Simulation summary

According to r²SCAN+rVV10, the reaction [C6H5N]* + Hf(NMe2)4 → NMe2* + [C6H5N]Hf(NMe2)3 (Hf(NMe2)4 = tetrakis(dimethylamido)hafnium) at a full inhibitor layer of aniline (bound by aniline → C6H6N* + ½ H2; 4.0 per nm²), less one molecule per cell, on (2×2) oxygen-covered Ru(0001) surface (¼ ML in threefold hcp sites) (simulation cell cross-section 1.76 nm²) (remark: not checked against measurements; the top may be a constrained point on the way into the layer) has a transition-state energy (relative to the separated reactants) of 1.11 eV and an activation barrier (from the adsorbed state) of 2.30 eV.
At the r²SCAN+rVV10 level, the reaction Ru(EtCp)2 → C14H17Ru* + H* (by C-H scission, on the surface's metal atoms; Ru(EtCp)2 = bis(ethylcyclopentadienyl)ruthenium) at a full inhibitor layer of aniline (bound by aniline → C6H6N* + ½ H2; 3.5 per nm²), less one molecule per cell, on W(110), with half a layer of O in threefold hollows (2×1) (1.70 nm² cell) (remark: not checked against measurements) shows a transition-state energy (relative to the separated reactants) of 0.12 eV, an activation barrier (from the adsorbed state) of 1.32 eV, a shift of the transition-state energy by the inhibitor (inhibited less uninhibited surface, each at its best site) of 0.61 eV and a reaction energy (from the separated reactants to the adsorbed products) of -1.02 eV.
At the optB88-vdW//r²SCAN+rVV10 level, the reaction Mo(CO)6 → Mo(CO)5* + CO* at a full inhibitor layer of 1,3-dimethylimidazol-2-ylidene (bound by IMe → C5H7N2* + ½ H2; 3.4 per nm²), less one molecule per cell, on clean TiN(100) surface (simulation cell cross-section 1.78 nm²) (remark: not checked against measurements; from a constrained structure, not a true saddle) shows a transition-state energy (relative to the separated reactants) of -0.23 eV, an activation barrier (from the adsorbed state) of 0.86 eV and a shift of the transition-state energy by the inhibitor (inhibited less uninhibited surface, each at its best site) of 0.59 eV.
At the r²SCAN+rVV10 level, the reaction HfCl4 → HfCl3* + Cl* at a full inhibitor layer of 1,2-ethanedithiol (bound by ethanedithiol + OH* → C2H5S2* + H2O; 3.3 per nm²) on amorphous HfO2 with 6.7 OH per nm² (1.19 nm² cell) (remark: not checked against measurements; one patch of a glass that a learned potential made) shows a transition-state energy (relative to the separated reactants) of -0.18 eV, an activation barrier (from the adsorbed state) of 0.96 eV, a shift of the transition-state energy by the inhibitor (inhibited less uninhibited surface, each at its best site) of 2.09 eV and a reaction energy (from the separated reactants to the adsorbed products) of -0.59 eV.
At the r²SCAN+rVV10 level, the reaction MoO2Cl2 → MoOCl2* + O* at a full inhibitor layer of hexanethiol (bound by HexSH → C6H13S* + ½ H2; 5.9 per nm²), less one molecule per cell, on clean Mo(110) (simulation cell cross-section 1.54 nm²) (remark: not checked against measurements; the inhibitors move aside, over an unknown barrier; the reference layer relaxed to a lower form; the top may be a constrained point on the way into the layer) shows a transition-state energy (relative to the separated reactants) of -0.40 eV and a shift of the transition-state energy by the inhibitor (inhibited less uninhibited surface, each at its best site) of 4.76 eV.
At the r²SCAN+rVV10 level, the reaction Ta(NMe2)5 → Ta(NMe2)4* + NMe2* (Ta(NMe2)5 = pentakis(dimethylamido)tantalum) at a full inhibitor layer of bis(dimethylamino)dimethylsilane (bound by SiMe2(NMe2)2 → SiC4H12N* + C2H6N*; 1.3 per nm²), less one molecule per cell, on bare cubic-phase TaN(100) with a distortion (simulation cell cross-section 1.54 nm²) (remark: not checked against measurements; from a constrained structure, not a true saddle; its electronic state is in doubt; the ideal slab's distortion is peculiar to this cell) shows a transition-state energy (relative to the separated reactants) of -2.16 eV and a shift of the transition-state energy by the inhibitor (inhibited less uninhibited surface, each at its best site) of 0.57 eV.
At the HSE06-D3(BJ)//r²SCAN+rVV10 level, the reaction Cl* + PH2(tBu) → H* + PH(tBu)Cl (PH2(tBu) = (tert-butyl)phosphine) on Cl-terminated Si₀.₅Ge₀.₅(100)-(2×1) (one Cl per dimer atom) (simulation cell cross-section 1.22 nm²) (remark: r2SCAN+rVV10 missed its lab check on barriers; a lower path may exist; one random arrangement of the alloy) shows a transition-state energy (relative to the separated reactants) of 1.85 eV.
According to r²SCAN+rVV10, the reaction CoCp2 → C10H9Co* + H* (by C-H scission; CoCp2 = bis(cyclopentadienyl)cobalt) at a full inhibitor layer of acetic acid (bound by AcOH → C2H3O2* + ½ H2; 6.8 per nm²), less one molecule per cell, on clean Co(0001) (simulation cell cross-section 1.47 nm²) (remark: not checked against measurements; the inhibitors move aside, over an unknown barrier) has a transition-state energy (relative to the separated reactants) of 0.72 eV, a shift of the transition-state energy by the inhibitor (inhibited less uninhibited surface, each at its best site) of 1.72 eV and a reaction energy (from the separated reactants to the adsorbed products) of 0.29 eV.
At the rev-vdW-DF2//r²SCAN+rVV10 level, the reaction HfCp(NMe2)3 → Hf(C5H5)(NMe2)2* + NMe2* (HfCp(NMe2)3 = (cyclopentadienyl)tris(dimethylamido)hafnium) on (0001) surface of wurtzite CoO bearing 5.7 bridging OH groups per square nanometre, representing cobalt native oxide (simulation cell cross-section 1.40 nm²) (remark: r2SCAN+rVV10 missed its lab check on barriers; a lower path may exist; this method nearly closes the oxide's gap) shows a transition-state energy (relative to the separated reactants) of -1.02 eV.
At the r²SCAN+rVV10 level, the reaction Ru(EtCp)2 → C14H17Ru* + H* (by C-H scission; Ru(EtCp)2 = bis(ethylcyclopentadienyl)ruthenium) at a full inhibitor layer of aniline (bound by aniline → C6H6N* + ½ H2; 3.9 per nm²) on clean Cu(100) (simulation cell cross-section 1.01 nm²) (remark: not checked against measurements) shows a transition-state energy (relative to the separated reactants) of 2.04 eV, a shift of the transition-state energy by the inhibitor (inhibited less uninhibited surface, each at its best site) of 2.16 eV and a reaction energy (from the separated reactants to the adsorbed products) of 1.56 eV.
According to HSE06-D3(BJ)//r²SCAN+rVV10, the reaction MoO2Cl2 → MoO2Cl* + Cl* at a full inhibitor layer of aniline (bound by aniline + OH* → C6H6N* + H2O; 4.9 per nm²), less one molecule per cell, on hydroxylated w-ZnO(0001) with 5.6 bridging OH nm⁻² (simulation cell cross-section 1.44 nm²) (remark: not checked against measurements; the polar slab has an unscreened field; the top may be a constrained point on the way into the layer; the top of the way in, as none of the reaction's own was located) has a transition-state energy (relative to the separated reactants) of -0.12 eV and a shift of the transition-state energy by the inhibitor (inhibited less uninhibited surface, each at its best site) of 3.54 eV.
At the ωB97M-V//r²SCAN+rVV10 level, the reaction O-H* + Mn(iPr-amd)2 → O-Mn(iPr-amd)* + HiPr-amd (Mn(iPr-amd)2 = bis(N,N'-diisopropylacetamidinato)manganese) at a full inhibitor layer of (dimethylamino)trimethylsilane (bound by SiMe3(NMe2) + H* → SiC3H9* + C2H7N; 2.8 per nm²), less one molecule per cell, on amorphous SiO₂ surface bearing 4.1 OH groups per nm² (simulation cell cross-section 1.45 nm²) (remark: not checked against measurements; one patch of a glass that a learned potential made; the slab has a lower form) shows a transition-state energy (relative to the separated reactants) of -0.55 eV, a reaction energy (from the separated reactants to the adsorbed products) of -1.41 eV and a reaction energy (from the separated reactants to the separated products) of -0.37 eV.
According to optB88-vdW//r²SCAN+rVV10, the reaction Mo(NMe2)4 → C8H23MoN4* + H* (by C-H scission; Mo(NMe2)4 = tetrakis(dimethylamido)molybdenum) on amorphous-like RuO₂ layer on Ru(0001) with 3.8 surface OH per nm² (modelling Ru's native oxide) (simulation cell cross-section 1.57 nm²) (remark: r2SCAN+rVV10 missed its lab check on barriers; its electronic state is in doubt; one patch of a glass that a learned potential made) has a transition-state energy (relative to the separated reactants) of -2.60 eV.
At the rev-vdW-DF2//r²SCAN+rVV10 level, the reaction Ru(EtCp)2 → C14H17Ru* + H* (by C-H scission; Ru(EtCp)2 = bis(ethylcyclopentadienyl)ruthenium) at a full inhibitor layer of (dimethylamino)trimethylsilane (bound by SiMe3(NMe2) + H* → SiC3H9* + C2H7N; 2.7 per nm²), less one molecule per cell, on amorphous MoO3 with 4.1 OH per nm² (a model of molybdenum's native oxide) (1.46 nm² cell) (remark: not checked against measurements; a lower path may exist; a surface atom is drawn up, over an unknown barrier; from a constrained structure, not a true saddle; one patch of a glass that a learned potential made) shows a transition-state energy (relative to the separated reactants) of 0.22 eV, an activation barrier (from the adsorbed state) of 1.29 eV and a shift of the transition-state energy by the inhibitor (inhibited less uninhibited surface, each at its best site) of -0.03 eV.
At the ωB97M-V//r²SCAN+rVV10 level, the reaction O-H* + Hf(NMe2)4 → O-Hf(NMe2)3* + HNMe2 (Hf(NMe2)4 = tetrakis(dimethylamido)hafnium) on hydroxylated hexagonal La₂O₃(0001) slab with a surface OH concentration of 10.0 nm⁻² (simulation cell cross-section 1.20 nm²) (remark: r2SCAN+rVV10 missed its lab check on barriers; a lower path may exist; other bonds change too; the slab has a lower form; the surface has many forms, and lower ones may exist) shows a transition-state energy (relative to the separated reactants) of -1.65 eV.
According to rev-vdW-DF2//r²SCAN+rVV10, the reaction MoH2(C5H5)* + H2 → MoH3(C5H5)* + H* (with that H on an atom that held the fragment) on amorphous Si3N4 with 4.3 NH2 and 4.3 NH per nm², carrying the product of N-H* + MoCp2H2 → N-MoH2(C5H5)* + CpH (simulation cell cross-section 1.16 nm²) (remark: not checked against measurements; its edge-sharing tetrahedra may be unusually reactive; one patch of a glass that a learned potential made; the slab has a lower form) has a transition-state energy (relative to the separated reactants) of 0.57 eV and a reaction energy (from the separated reactants to the adsorbed products) of -0.03 eV.